Simulation summary

DFT (LDA) predicts that W4S5Se3 in Pm has a calculated E_g of 0.89 eV.
DFT (PBE) predicts that orthorhombic As1 Ga1 Sc2 Ta2 in F222, No. 22 (-1.6% biaxial strain in the (010) plane) has a lattice parameter a of 5.197 Å, a unit-cell parameter b of 9.017 Å, a unit cell dimension c of 9.164 Å, a volumetric mass density of 9.225 g/cm³, a mean nearest-neighbour distance of 2.705 Å and a shortest As–neighbor distance in the first coordination shell of 2.599 Å.